Computed values

[ωB97M-V//r2SCAN+rVV10] (100) surface of HfF₄, reaction Hf(acac)3* + F* → Hf vacancy + HfF(acac)3(g) at a top Hf atom (originally bonded to 6 F), 1.52 nm² supercell (remark: not checked against measurements; a state may be metastable): desorption energy of the volatile etch product = 4.45 eV
[HSE06-D3(BJ)//r2SCAN+rVV10] α-Al₂O₃(0001) slab with a fluorinated surface holding 15.3 F per nm², reaction Al(acac)3* → Al vacancy + Al(acac)3(g) at a top Al atom (originally bonded to 3 O and 3 F), 1.37 nm² supercell (remark: not checked against measurements; a state may be metastable): desorption energy of the volatile etch product = 1.36 eV